Calculated properties

| Crystal | Symmetry | System | Functional | Remark | Conduction band minimum below the vacuum level [eV] |
|---|---|---|---|---|---|
| (101)-oriented Cu2ZnI4 surface | I-42m, No. 121 | 10.6 Å film | r2SCAN+D3(BJ)-ATM | - | 2.9 |
| SnZnSeTe | P63mc, No. 186 | nanosheet, 2 layers | r2SCAN+rVV10 | doubtful | 5.6 |